First-principles data

Sc2CoNiAl4 [Amm2] by r2SCAN meta-GGA -> average volume of scandium atoms by Bader partitioning 11.5 Å³, average volume of cobalt atoms by Bader partitioning 27.8 Å³, average volume of nickel atoms by Bader partitioning 26.6 Å³, average volume of aluminum atoms by Bader partitioning 12.2 Å³
hexagonal TaReSi [P$\bar{6}$2m, No. 189] by r2SCAN meta-GGA -> average volume of tantalum atoms by Bader partitioning 13.1 Å³, average volume of rhenium atoms by Bader partitioning 17.9 Å³, average volume of silicon atoms by Bader partitioning 13.2 Å³
hexagonal Ba$_{3}$TaN$_{3}$Cl$_{2}$ [P6$_{3}$cm, No. 185] by r2SCAN meta-GGA -> average volume of barium atoms by Bader partitioning 26.2 Å³, average volume of tantalum atoms by Bader partitioning 12.7 Å³, average volume of nitrogen atoms by Bader partitioning 20.1 Å³, average volume of chlorine atoms by Bader partitioning 29.4 Å³
orthorhombic Sr$_{2}$Au$_{3}$Sn [Pmm2, No. 25] by r2SCAN meta-GGA -> average volume of strontium atoms by Bader partitioning 19.0 Å³, average volume of gold atoms by Bader partitioning 30.0 Å³, average volume of tin atoms by Bader partitioning 29.7 Å³
tetragonal Mg$_{3}$Cu$_{4}$ [I4/mmm, No. 139] by r2SCAN meta-GGA -> average volume of magnesium atoms by Bader partitioning 8.5 Å³, average volume of copper atoms by Bader partitioning 20.0 Å³
triclinic SrSbF$_{7}$ [P$\bar{1}$, No. 2] by r2SCAN meta-GGA -> average volume of strontium atoms by Bader partitioning 17.1 Å³, average volume of antimony atoms by Bader partitioning 8.1 Å³, average volume of fluorine atoms by Bader partitioning 15.4 Å³
orthorhombic TaVAl [Imma, No. 74] by r2SCAN meta-GGA -> average volume of tantalum atoms by Bader partitioning 18.9 Å³, average volume of vanadium atoms by Bader partitioning 13.5 Å³, average volume of aluminum atoms by Bader partitioning 11.5 Å³
tetragonal AgAu$_{2}$Bi [P4/mmm, No. 123] by r2SCAN meta-GGA -> average volume of silver atoms by Bader partitioning 17.5 Å³, average volume of gold atoms by Bader partitioning 21.3 Å³, average volume of bismuth atoms by Bader partitioning 21.5 Å³